fluorinated β-phase Ga2O3(010) with 11.6 F per square nanometre, reaction GaBr2* + F* + SiBr4(g) → GaBr3* + SiFBr3(g) at a top Ga atom (originally bonded to 3 F and 2 O), simulation cell with a 1.37 nm² cross-section parallel to the surface
functional: rev-vdW-DF2//r²SCAN+rVV10
remark: not checked against measurements; a state may be metastable; the surface is metastable, as it has a lower form
ΔE of ligand uptake: -0.40 eV

ZnF2(110), reaction Zn(C2H5)* + F* + C2H6(g) → Zn(C2H5)2* + HF(g) at a top Zn atom (originally bonded to 5 F), 1.65 nm² cell
functional: RPBE//r²SCAN+rVV10
remark: not checked against measurements; a state may be metastable
ΔE of ligand uptake: 2.00 eV

uncovered monoclinic ZrO2 (-111), reaction Zr(OCH3)* + CH3OH(g) → Zr(OCH3)2* + H* (on O) at a top Zr atom (originally bonded to 6 O), simulation cell with a 1.33 nm² cross-section parallel to the surface
functional: HSE06-D3(BJ)//r²SCAN+rVV10
remark: not checked against measurements
ΔE of ligand uptake: -1.43 eV

Cl-covered monoclinic HfO2(-111), 9.2 Cl atoms/nm², reaction Hf* + Cl* + C2H6(g) → Hf(C2H5)* + HCl(g) at a top Hf atom (originally bonded to 4 O and 3 Cl), simulation cell with a 1.31 nm² cross-section parallel to the surface
functional: RPBE//r²SCAN+rVV10
remark: not checked against measurements; includes the strain of a crowded layer; may include a rearrangement of the surface
ΔE of ligand uptake: 0.29 eV

HfF4(100), reaction Hf* + F* + Al(CH3)3(g) → Hf(CH3)* + AlF(CH3)2(g) at a top Hf atom (originally bonded to 6 F), 1.52 nm² cell
functional: HSE06-D3(BJ)//r²SCAN+rVV10
remark: not checked against measurements
ΔE of ligand uptake: 0.15 eV

bare rutile-phase TiO2(110) slab, reaction Ti* + HCOOH(g) → Ti(HCOO)* + H* (on O) at a top Ti atom (originally bonded to 5 O), simulation cell with a 1.15 nm² cross-section parallel to the surface
functional: r²SCAN+rVV10
remark: not checked against measurements; sensitive to the slab's thickness
ΔE of ligand uptake: -2.21 eV

amorphous AlF3, reaction Al(C2H5)* + F* + Zn(C2H5)2(g) → Al(C2H5)2* + ZnF(C2H5)(g) at a top Al atom (originally bonded to 5 F), 1.39 nm² cell
functional: ωB97M-V//r²SCAN+rVV10
remark: not checked against measurements; a state may be metastable; one site of one small amorphous model
ΔE of ligand uptake: 1.84 eV

5-fold site on the ScF3(100) surface, reaction Sc* + PMe3(g) → Sc(PMe3)* at a top Sc atom (originally bonded to 5 F), simulation cell with a 1.62 nm² cross-section parallel to the surface
functional: r²SCAN+rVV10
remark: not checked against measurements
ΔE of ligand uptake: -1.71 eV

amorphous Al2O3 with 7.2 F per nm², reaction Al* + F* + H2(g) → AlH* + HF(g) at a top Al atom (originally bonded to 2 O and 2 F), 1.11 nm² cell
functional: rev-vdW-DF2//r²SCAN+rVV10
remark: not checked against measurements; one patch of a glass that a learned potential made; the surface is metastable, as it has a lower form
ΔE of ligand uptake: 1.68 eV

HfF4(100), reaction Hf(HCOO)3* + F* + HCOOH(g) → Hf(HCOO)4* + HF(g) at a top Hf atom (originally bonded to 6 F), 1.52 nm² cell
functional: rev-vdW-DF2//r²SCAN+rVV10
remark: not checked against measurements; a state may be metastable
ΔE of ligand uptake: 0.72 eV

fluorinated (10-10)-oriented wurtzite ZnO, fluorine areal density 11.9×10¹⁴ cm⁻², reaction Zn(THF)* + THF(g) → Zn(THF)2* at a top Zn atom (originally bonded to 4 F and 1 O), simulation cell with a 1.34 nm² cross-section parallel to the surface
functional: RPBE//r²SCAN+rVV10
remark: not checked against measurements; the surface is metastable, as it has a lower form
ΔE of ligand uptake: -0.05 eV

MgF2(110) facet, reaction Mg(NMe2)* + F* + HNMe2(g) → Mg(NMe2)2* + HF(g) at a top Mg atom (originally bonded to 5 F), simulation cell with a 1.58 nm² cross-section parallel to the surface
functional: HSE06-D3(BJ)//r²SCAN+rVV10
remark: not checked against measurements; a state may be metastable
ΔE of ligand uptake: 2.67 eV

a-AlOF, reaction Al(py)* + pyridine(g) → Al(py)2* (py = pyridine) at a top Al atom (originally bonded to 4 F and 2 O), on a reconstructed surface, cell area 1.39 nm²
functional: ωB97M-V//r²SCAN+rVV10
remark: not checked against measurements; a state may be metastable; crowded by its periodic images; one site of one small amorphous model
ΔE of ligand uptake: 0.74 eV

NiF2(110), reaction Ni* + F* + Hacac(g) → Ni(acac)* + HF(g) at a top Ni atom (originally bonded to 5 F), 1.20 nm² cell
functional: rev-vdW-DF2//r²SCAN+rVV10
remark: not checked against measurements
ΔE of ligand uptake: -0.61 eV

a-ZrF4, reaction Zr* + F* + CH4(g) → Zr(CH3)* + HF(g) at a top Zr atom (originally bonded to 6 F), simulation cell with a 1.39 nm² cross-section parallel to the surface
functional: RPBE//r²SCAN+rVV10
remark: not checked against measurements; one site of one small amorphous model
ΔE of ligand uptake: 2.35 eV

fluorinated bixbyite In2O3(111), with 3.4 F per nm², reaction In* + F* + SiCl4(g) → InCl* + SiFCl3(g) at a top In atom (originally bonded to 3 O and 3 F), 1.78 nm² cell
functional: rev-vdW-DF2//r²SCAN+rVV10
remark: not checked against measurements
ΔE of ligand uptake: -0.85 eV